Calculated properties

1. 3R-TaS2 (R3m), +2% biaxial strain in the (0001) plane: r²SCAN+rVV10 N(E) within ~0.2 eV of EF 0.805 states/eV per atom, mean carrier speed at the Fermi energy 2.483 10⁵ m/s, E_strain 12.87 meV atom⁻¹, average in-plane normal stress (+ tensile, − compressive) 5.222 GPa
2. YPd2Sn (Fm-3m), at 7.5 GPa: SOGGA computed band gap Eg 0.00 eV [measured: YPd2Sn (D0_3 (BiF3 type), Fm-3m) at ambient pressure: band gap 0 eV (a metal, no gap)]
3. MoOBr₄ (P1, no. 1): HSE06+D3(BJ) computed band gap Eg 1.26 eV
4. PtSSe (R-3m), +5.4% shear strain between [1-100] and [0001]: rVV10 (remark: doubtful: the gap is so narrow that the bands may be crossed or inverted) computed direct band gap 0.572 eV
5. Nb₂CdCl₆ (C2/m, no. 12): HSE06+D3(BJ) N(E) within ~0.2 eV of EF 0.256 states/eV per atom
6. LaGaSe₂ (R-3m, no. 166): GGA-PBEsol θD from the mean sound velocity 217.4 K
7. Tl₄SbAsBi₂ (I-4, no. 82): r2SCAN meta-GGA N(E) within ~0.2 eV of EF 0.145 states/eV per atom
8. CdBe₄S₂Se₃ (Imm2, no. 44), uniaxial strain ∥ [010]: +1.5%: DFT-LDA V/N 17.3 Å3/atom
9. ZrRuZnIn (F-43m, no. 216): SevenNet-l3i5 (machine-learned potential) V/N 17.7 Å3/atom
10. ScIr₂NiB (P4/mmm, no. 123): GGA-PBEsol lowest q = 0 optical phonon frequency ν_opt (minus sign if imaginary) 85.63 cm⁻¹
11. Ga₄As₃Sb (P3m1, no. 156): GGA-PBEsol V/N 24.1 Å3/atom
12. Ba2La2Cu2S4TeSe (Amm2): GGA-PBEsol (remark: doubtful) low-frequency dielectric constant 14.6